First-principles data

crystal & space group & system & theory & remark & result \\
\hline
Hf3Ti2VN6 & P3m1 & - & r2SCAN meta-GGA & - & average DOS within approximately ±0.4 eV of the Fermi level 0.450 states/eV per atom \\
(112̄0)-oriented BaGe₂YZn₂ surface & P3̄m1 & 6.4 Å slab & HSE06 hybrid DFT & doubtful: it includes the strain energy of another functional's geometry & γ_surf 0.9 J/m2 \\
CRhTa₂ & R3̄m & neutral missing Ta atom, 28 atoms/cell & r2SCAN meta-GGA & - & average DOS within approximately ±0.4 eV of the Fermi level 0.529 states/eV per atom \\
TiIrSi & Pnma & - & r2SCAN meta-GGA & - & average DOS within approximately ±0.4 eV of the Fermi level 0.609 states/eV per atom \\
(100)-oriented Ag₃Au₄Pd surface & I4/mmm & 6.1 Å slab & DFT (PBEsol) & - & average DOS within approximately ±0.2 eV of the Fermi level 0.319 states/eV per atom \\
LiO₈ & P1̄ & K on the Li site, 1 of 4 replaced & SOGGA & doubtful: it includes the strain energy of another functional's geometry & substitutional energy -0.4 eV \\
Al₂Pt₄ScY & P6̄m2 & Sn on the Al site, 1 of 8 replaced & HSE06 hybrid DFT & - & substitutional energy 0.9 eV \\
Al₂NiRh & - & film, in (110) orientation,, around 12 angstroms thick, outermost aluminum swapped out for titanium & r2SCAN meta-GGA & - & workfunction 4.5 eV \\
Cl₅Cs₂Sc & P4/mmm & Hf on the Sc site, 1 of 4 replaced & r2SCAN meta-GGA & - & net spin magnetic moment per cell 0.999 Bohr magnetons; highest spin moment of any atom 0.369 Bohr magnetons \\
B₆TaW₂ & R3̄m & - & r2SCAN meta-GGA & - & heat of formation -0.3 eV per atom \\
K2AgVS4 & Fddd & (010) surface, 9.6 Å film & HSE06 hybrid DFT & - & calculated direct band gap 1.667 eV \\
Hg₇STe₆ & I4̄m2 & neutral missing Hg atom (site 1 of 4), 28 atoms per supercell, pure elements as reference & SCAN+rVV10 & doubtful: it includes the strain energy of another functional's geometry & E_form 1.8 eV \\
(010)-oriented CdSe₃Zn₂ surface & Cc & 18.4 Å slab & DFT-LDA & - & ionization potential (IP) 5.8 eV \\
1T-platinum diselenide & P3̄m1 & Ag on the Pt site, 1 of 9 replaced & DFT-LDA & - & average DOS within approximately ±0.4 eV of the Fermi level 0.307 states/eV per atom \\
C₂N₄Si & Pn3̄m & Ru on the Si site, 1 of 8 replaced & HSE06 hybrid DFT & - & calculated largest Eg near the Fermi energy 2.451 eV; calculated occupied-unoccupied gap 2.180 eV \\
La3IrNi2Sn3 & P-62m & (10-10) surface, 6.4 Å film & BEEF-vdW & - & workfunction 2.9 eV \\